gaseous Hf(SMe)4⁺, doublet, cation of: tetrakis(methanethiolato)hafnium by ωB97X-D3(BJ) -> ZPVE 4.278 eV
gaseous HfBr(NMe2)2⁻, singlet, anion of: bromobis(dimethylamido)hafnium by ωB97X-D3(BJ) -> ZPVE 4.419 eV
gaseous AlMe⁺, doublet, cation of: methylaluminium by ωB97X-D3(BJ) -> ZPVE 0.940 eV, harmonic frequency of the softest vibrational mode 541 cm^-1, highest harmonic frequency 3171 cm^-1
gaseous Ru(CO)3(NMe3)⁻, doublet, anion of: tricarbonyl(trimethylamine)ruthenium by ωB97X-D3(BJ) -> ZPVE 3.991 eV